DFT results

Compound & Space group & Case & Method & Result \\
\hline
ordered Rb$_{0.5}$K$_{0.5}$AuSe$_{0.5}$S$_{0.5}$ & Amm2 & -1% biaxial strain in the (001) plane & r2SCAN meta-GGA & longest S–X distance (X = first-shell neighbor) 2.318 Å; lattice strain perpendicular to the (001) planes 0.681 % \\
intermetallic PdAuZn & I4mm & +1.5% biaxial strain in the (001) plane & r2SCAN meta-GGA & electronic density of states near the Fermi level (within about 0.2 eV) 0.305 states/eV per atom; average Fermi velocity 8.708 10⁵ m/s; strain-induced change in total energy -0.165 meV per atom; ⟨σ$_∥$⟩ (tension positive) -0.141 GPa \\
CaRu$_2$SiP & I4mm & - & AM05 & electronic density of states near the Fermi level (within about 0.2 eV) 0.527 states/eV per atom \\
HfW2C3 & P-3m1 & on the lattice of HfNb2C3 & r2SCAN meta-GGA & bulk resistivity × MFP, c direction 10.07 10⁻¹⁶ Ω m² \\
LaSeF (lanthanum fluoride selenide) & P$\bar{6}$m2 & - & r2SCAN meta-GGA & m$_e$* 0.39 m_0 \\
GeSe$_2$ (germanium diselenide) & P6$_3$mc & -4.5% biaxial strain in the (0001) plane & DFT-LDA & electronic density of states near the Fermi level (within about 0.2 eV) 0.322 states/eV per atom; strain-induced change in total energy 32.60 meV per atom; ⟨σ$_∥$⟩ (tension positive) -6.199 GPa \\
intermetallic Mg$_3$Rh$_2$Ir & Cmmm & - & OFR2 & electronic density of states near the Fermi level (within about 0.2 eV) 0.730 states/eV per atom \\
TiAuIn & P63/mmc & - & DFT (PBEsol) & formation energy from the elements -0.30 eV/atom \\
magnesium copper germanide Mg$_2$Cu$_3$Ge & R$\bar{3}$m & - & DFT (PBEsol) & bulk resistivity × MFP, c direction 11.93 10⁻¹⁶ Ω m² \\
yttrium gallium germanide YGa$_2$Ge$_2$ & P$\bar{3}$m1 & - & MACE-MPA-0 (machine-learned potential) & frequency of the lowest Γ-point optical mode (negative values denote imaginary frequencies) 68.29 cm^-1 \\
HfTiSe4 & P2/m & -1% biaxial strain in the (100) plane & r2SCAN+D3(BJ) & electronic density of states near the Fermi level (within about 0.2 eV) 0.108 states/eV per atom; strain-induced change in total energy 2.238 meV per atom; ⟨σ$_∥$⟩ (tension positive) -1.463 GPa \\
ordered CdS$_{0.875}$Se$_{0.125}$ & P3m1 & - & HSE06 hybrid DFT & calculated band gap E$_g$ 1.75 eV \\